MnCoAl (I4mm) by GGA-PBEsol => electronic density of states near the Fermi level (within about 0.2 eV) 0.993 states/eV per atom, average electron speed at the Fermi level 2.011 10⁵ m/s, spin polarisation in the vicinity of the Fermi level 40.40 %, G_VRH 87.89 GPa, isotropic Young's modulus in the Voigt–Reuss–Hill (VRH) scheme 222.2 GPa, stiffness matrix element C11 238.4 GPa